An O atom (bonded to N of the surface) of reacted O3 (split into O (on N) and O2 (on Si)) on amorphous Si3N4 with 4.3 F and 4.3 NH per nm² (coverage 0.86 per nm²) was studied in r²SCAN+rVV10 (remark: one small patch, and a learned potential made the glass; the surface is metastable, as it has a lower form; other products may be lower), where its r(O_ads–N_surf) equals 1.27 angstrom and its perpendicular height above the outermost heavy atom of the adsorbate-free substrate equals 0.4 angstrom.